Task: estimate the PET-MAD-S 1.6 (machine-learned potential) result for Al2PtTa [Pmc21].
Answer: volume 15.8 Å3/atom